FeMnTi₂ (space group P4/mmm, No. 123) / PBEsol / DOS near EF (about ±0.2 eV): 0.662 states/eV per atom / Fermi velocity averaged over the Fermi surface: 3.808 10⁵ m/s / spin polarization P close to the Fermi level: -31.25 % / Hill-averaged shear modulus GH: 87.99 GPa / Hill-averaged Young's modulus: 230.1 GPa / elastic constant C11: 371.1 GPa
Ag3SeF2 (space group Immm), (010) surface, 7.7 Å film / HSE03+SOC / DOS near EF (about ±0.2 eV): 0.194 states/eV per atom
Mg₃Pd (space group P6₃/mmc, No. 194), (112̄0) surface, 11.5 Å thick film / LDA (remark: doubtful) / DOS near EF (about ±0.2 eV): 0.524 states/eV per atom
P₂Ru₃Ti (space group Pmc2₁, No. 26), (110) surface, 9.8 Å thick film / PBEsol / DOS near EF (about ±0.2 eV): 0.600 states/eV per atom
Se₈TaZr₃ (space group C2/m, No. 12), two-dimensional crystal, 2-layer stack / optB88-vdW / DOS near EF (about ±0.2 eV): 0.320 states/eV per atom
OZr₂, slab model of the (010) surface, roughly 8 Å in thickness, outermost Zr sites occupied by Sn / PBEsol+U / DOS near EF (about ±0.2 eV): 0.494 states/eV per atom
HfS₃SeTa (space group Pm, No. 6) / HSEsol / DOS near EF (about ±0.2 eV): 0.288 states/eV per atom
Hf₂VZn (space group P4/mmm, No. 123) / PBEsol / DOS near EF (about ±0.2 eV): 1.364 states/eV per atom / Fermi velocity averaged over the Fermi surface: 2.635 10⁵ m/s
HfSiTi (space group P6̄2m, No. 189), (101̄0) surface, 12.0 Å thick film / r²SCAN+SOC / DOS near EF (about ±0.2 eV): 0.841 states/eV per atom
CaPtP (space group P213), (001) surface, 9.3 Å film / TASK / DOS near EF (about ±0.2 eV): 0.315 states/eV per atom
Ti3MoRu2 (space group P4/mmm), (101) surface, 11.6 Å film / PBEsol / DOS near EF (about ±0.2 eV): 0.672 states/eV per atom
Rh3Ni4 (space group I4/mmm) / LDA / DOS near EF (about ±0.2 eV): 1.858 states/eV per atom / spin polarization P close to the Fermi level: -21.04 % / maximum local spin moment: 0.593 μ_B